{"formula": "AlBNSb", "sg": "P3m1", "xc": "DFT-r2SCAN", "formation energy from the elements [eV per atom]": -0.26}
{"formula": "A-type Y2O3", "xc": "r2SCAN+D3(BJ)-ATM", "electron band mass [m_0]": 0.80}
{"formula": "SnSeTe", "sg": "P3m1", "case": "(11-20) surface plane, thickness t = 10.3 Å", "xc": "DFT-r2SCAN", "D(E) averaged from about 0.2 eV below to about 0.2 eV above EF [states/eV per atom]": 0.388}
{"formula": "GaAlIn3P5", "sg": "Cm", "case": "(010) surface plane, thickness t = 4.0 Å", "xc": "AM05", "calculated lowest direct bandgap [eV]": 1.943}
{"formula": "fcc Al", "case": "(110) surface plane, thickness t = 7.1 Å", "xc": "DFT (LDA)", "D(E) averaged from about 0.2 eV below to about 0.2 eV above EF [states/eV per atom]": 0.395}
{"formula": "HfZr3C4", "sg": "Cmmm", "case": "Y substituting for Hf, under -2.4% of biaxial strain in the (110) plane, 1 in 4", "xc": "DFT-PBEsol", "a-axis length [Å]": 6.423, "unit-cell parameter b [Å]": 6.724, "unit-cell parameter c [Å]": 4.542, "⟨dNN⟩ (dopant site, 6-fold coordination) [Å]": 2.376, "ΔV/V (per-atom volumes) [%]": 0.746}
{"formula": "NbNaSe2", "sg": "P6_3/mmc", "case": "(11-20) surface plane, thickness t = 8.8 Å", "xc": "DFT-PBEsol", "vacuum work function [eV]": 3.70}
{"formula": "ordered Ta0.25Nb0.75Ru", "sg": "Cmmm", "xc": "DFT-PBEsol", "volume per atom [Å³ per atom]": 15.5}
{"formula": "GeSiN2O", "sg": "P2_1", "case": "(100) surface plane, thickness t = 9.6 Å", "xc": "WC", "E_vac − E_VBM [eV]": 6.67}
{"formula": "ordered Si0.5Ge0.5", "sg": "Cm", "case": "substitutional B on the Si site (site 4 of 5), 1 out of 15", "xc": "DFT-PBEsol", "a-axis length [Å]": 6.741, "unit-cell parameter b [Å]": 3.895, "unit-cell parameter c [Å]": 15.99, "⟨dNN⟩ (dopant site, 4-fold coordination) [Å]": 2.089, "ΔV/V (per-atom volumes) [%]": -3.074}
{"formula": "C38-type AlMnGe", "case": "(100) surface plane, thickness t = 9.6 Å", "xc": "DFT (LDA)", "total magnetic moment per atom [Bohr magnetons per atom]": 0.79}
{"formula": "LaSi2TaO8", "sg": "I-4m2", "case": "(100) surface plane, thickness t = 6.9 Å", "xc": "DFT-r2SCAN", "E_vac − E_VBM [eV]": 7.43}
{"formula": "Cd3SSeTe", "sg": "Imm2", "xc": "DFT-HSE06", "calculated band-gap energy [eV]": 1.30}
{"formula": "BiIn", "sg": "P4/nmm", "case": "(100) surface plane, thickness t = 7.3 Å", "xc": "DFT-PBE", "vacuum work function [eV]": 3.93}
{"formula": "PtMn3", "sg": "P6_3/mmc", "xc": "DFT-PBEsol", "remark": "doubtful", "D(E) averaged from about 0.2 eV below to about 0.2 eV above EF [states/eV per atom]": 0.560}
{"formula": "Zr2Hf2SiN3", "sg": "C2/m", "xc": "DFT-PBE", "remark": "doubtful: the cells may differ in a second way, such as a distortion that only some of them made, so their differences needn't come from the stated change", "D(E) averaged from about 0.4 eV below to about 0.4 eV above EF [states/eV per atom]": 0.420}
{"formula": "orthorhombic PtSi", "sg": "Pnma", "case": "(001) surface plane, thickness t = 11.8 Å", "xc": "rev-vdW-DF2", "vacuum work function [eV]": 4.83, "experiment": "PtSi (Pnma): work function 4.97 eV"}
{"formula": "In3GaTe4", "sg": "P3m1", "xc": "PBE+D3(BJ)", "a-axis length [Å]": 4.261, "unit-cell parameter c [Å]": 17.16}
{"formula": "Si2CGe", "sg": "Pmn2_1", "xc": "DFT-PBEsol", "volume per atom [Å³ per atom]": 14.7}
{"formula": "NiPt3GeSi3", "sg": "Pm", "case": "substitutional In on the Si site (next to 2 Ge, 1 Ni and 5 Pt), 1 out of 12", "xc": "DFT-PBEsol", "D(E) averaged from about 0.4 eV below to about 0.4 eV above EF [states/eV per atom]": 0.267}
{"formula": "Na2S", "sg": "Fm-3m", "xc": "DFT (LDA)", "a-axis length [Å]": 6.386, "density ρ [g/cc]": 1.990, "average nearest-neighbor distance ⟨dNN⟩ [Å]": 2.765, "shortest interatomic contact [Å]": 2.765, "experiment": "a = 6.526 Å (antifluorite), density 1.86 g/cm³ (printed as specific gravity)"}
{"formula": "Sn2Li5", "sg": "R-3m", "xc": "SCAN", "calculated band-gap energy [eV]": 0.00}
{"formula": "ScN", "sg": "I4/mmm", "case": "neutral N interstitial, (001)-oriented, in-plane biaxial strain of -3%, supercell size 32 atoms", "xc": "DFT-PBEsol", "total spin magnetic moment of the cell [μ_B]": 1.051, "maximum local spin moment [μ_B]": 0.106}
{"formula": "ZrHfSe2Te2", "sg": "P2/m", "case": "nanosheet, 4 monolayers", "xc": "PBE+D3(BJ)", "cleavage energy [J/m^2]": 0.50}